First-principles data

Crystal; Symmetry; System; Functional; Remark; Result
LiF(100) slab; -; reaction Li* + F* + Hhfac(g) → Li(hfac)* + HF(g) at a top Li atom (originally bonded to 5 F), cell area 1.18 nm²; r²SCAN+rVV10; not checked against measurements; reaction energy of the ligand's uptake 0.64 eV
H absorbed interstitially just under the (0001) surface of Ru; -; most stable subsurface site at depths of 2.15 to 4.3 Å, 1.7 H per nm²; rev-vdW-DF2; -; "largest displacement of a host atom 0.05 Å; strain energy of the host lattice 0.11 eV"
amorphous InGaZnO4; -; "Ga atom (bonded to 4 O; 3.81 Å from the defect) at an O vacancy holding one H (charge -1; as H on metal; the missing O was bonded to 3 In and 1 Ga; nearest metals In at 1.6 Å, In at 1.8 Å, In at 2.2 Å, Zn at 3.5 Å and Ga at 3.6 Å)"; LAK on r²SCAN geometries; "such values missed their lab check; a learned potential made the glass; metals trap two of the electrons, and in HSE06 such forms are almost never as stable as charge +1; the sign means little, as η is near 1"; quadrupole coupling C_Q of ⁷¹Ga -15.0 MHz
TaN; #187; migration of the silver interstitial; r2SCAN; -; "Bader charge of Ag (in the lowest state) -0.65 e; magnetic moment of Ag (in the lowest state) 0.09 μB; relaxation volume (in the lowest state) 26.6 Å³; shortest Ag-N distance (in the lowest state) 2.00 Å; shortest Ag-Ta distance (in the lowest state) 2.42 Å"
atomic Cl on the mixed Co/Si-terminated CoSi(100) surface; -; -; detailed balance with unit sticking on rev-vdW-DF2; this method missed its lab check on binding energies; "log10 of the desorption rate constant in s⁻¹ (200 °C) -22.1; log10 of the desorption rate constant in s⁻¹ (300 °C) -15.7; log10 of the desorption rate constant in s⁻¹ (400 °C) -11.3"
alpha-quartz SiO2; P3221; Zn on Si's site, net spin 1 μB at charge -1 and 0 μB at charge -2; HSE06; such energies were too low in their lab check; "vertical emission energy if radiative (electron capture at charge -1) 3.74 eV; vertical photoionization energy (electron release from charge -2) 5.42 eV; vertical emission energy if radiative (hole capture at charge -2) 2.40 eV; vertical photoionization energy (hole release from charge -1) 4.08 eV"
baddeleyite-type HfO2; -; nickel atom occupying a hafnium lattice site; r2SCAN; -; "local moment on the Ni atom (charge -1, in its PAW sphere) 0.95 μB; local moment on the Ni atom (charge -2, in its PAW sphere) 1.67 μB; local moment on the Ni atom (charge -3, in its PAW sphere) 0.95 μB"
aqueous half-reaction [RuOF5]⁻ + 2 H⁺ + 2 e⁻ ⇌ [RuF5(H2O)]⁻; -; -; r²SCAN-D4/SMD//B3LYP-D4 with 12 explicit outer waters; "the method's mean absolute error on like measurements is 0.30 V; a closed shell was kept, though an open one is lower"; standard reduction potential vs SHE 1.60 V